1. LuCl3 (Pmmn): HSE06+D3 calculated minimum direct energy gap 5.348 eV, median optical transition energy E_med 10.66 eV
2. W2MoSiC4 (P3m1), -2% biaxial strain in the (0001) plane: r²SCAN a-axis lattice constant 3.054 angstrom, c-axis lattice parameter 23.32 angstrom, calculated density 9.516 g/cm3, avg. NN distance rNN 1.957 angstrom, shortest Si–X distance (X in the first shell) 1.856 angstrom, largest Si–ligand distance in the first coordination shell 1.935 angstrom
3. Ag2HgSnS4 (Ama2): HSE calculated minimum direct energy gap 0.676 eV; vs expt.: Ag2HgSnS4 (wurtzite-stannite, Pmn21): band gap 1.32 eV
4. Ca2LaPt2PdGa3 (Amm2), at 9 GPa: HSE mean density of states in a window of roughly ±0.2 eV centred on EF 0.426 states/eV per atom
5. NbIr2 (Cmcm): SevenNet-0 (machine-learned potential) (remark: doubtful: it relaxed to a cell whose proportions differ from the given one's by over 8%) enthalpy of formation -0.53 eV atom⁻¹
6. FeRhCo2 (P4/mmm): WC (remark: doubtful: it includes the strain energy of another functional's geometry) enthalpy of formation 0.07 eV atom⁻¹
7. La2NiPtO6 (C2/m), spins 120° spiral: GGA-PBEsol maximum atom-resolved spin moment 1.373 μB, total energy relative to the ferromagnetically initialised calculation -7.826 meV per Ni atom
8. Ca6CrSO7 (F-43m): MS-PBEl (remark: doubtful: the average over energy may be far from the value at the Fermi level itself, and can even change the other way) mean density of states in a window of roughly ±0.4 eV centred on EF 0.272 states/eV per atom
9. Sr2Au3AlGe4 (P-4m2), +1.6% uniaxial strain along [001]: SevenNet-0 (machine-learned potential) elastic strain energy 0.679 meV per atom, axial stress under uniaxial loading (tensile positive) 0.610 GPa
10. HfGeSeTe3 (Cmc21): PET-OMat-S+D3(BJ) (machine-learned potential) bulk modulus B 37 GPa
11. BiP (C2/m), at 0.5 GPa: MACE-MPA-0 (machine-learned potential) V/N 29.5 Å³ per atom
12. ScNbNi4Al2 (P-6m2): HSE (remark: without LO-TO splitting) top zone-centre optical mode 367 cm^-1
13. ordered GeS0.25Se0.25Te0.5 (R3m), R3m order with 30% unlike pairs: PET-MAD-S 1.6 (machine-learned potential) enthalpy of formation -0.08 eV atom⁻¹
14. NbMoIr6 (P-6m2): PET-OMAD-S (machine-learned potential) GH 178.7 GPa, E_Hill 456.0 GPa, elastic stiffness coefficient c11 581.5 GPa, elastic stiffness coefficient c12 222.2 GPa, elastic stiffness coefficient c13 199.0 GPa, elastic stiffness coefficient c33 655.0 GPa
15. LaYAl2O6 (Imm2), -0.8% uniaxial strain along [100]: GGA-PBEsol calculated energy gap 4.10 eV
16. Cu6Si (R-3m): HSEsol V/N 11.6 Å³ per atom
17. Ga4NPAs2 (P3m1): r²SCAN enthalpy of formation -0.28 eV atom⁻¹
18. ordered PbCdS0.5Se1.5 (Cm), at 1.5 GPa: HSE calculated energy gap 1.04 eV
19. Ga6AlP6As (R3m), at 2 GPa: HSE calculated minimum direct energy gap 2.361 eV
20. CaPbMo2O8 (I-4): r2SCAN50 calculated minimum direct energy gap 6.862 eV, median optical transition energy E_med 11.40 eV
21. YVOSe2 (C2/m), spins ferromagnetic: GGA-PBEsol total magnetic moment per atom 0.40 μB/atom
22. PtTi4Al5 (P4/m), +2.4% uniaxial strain along [001]: vdW-DF-C09 mean density of states in a window of roughly ±0.2 eV centred on EF 0.601 states/eV per atom
23. CsRbMnF5 (Pmmm): HSE calculated energy gap 3.12 eV
24. Rh2ZnPdBi8 (I4/mmm): OFR2 mean density of states in a window of roughly ±0.4 eV centred on EF 0.360 states/eV per atom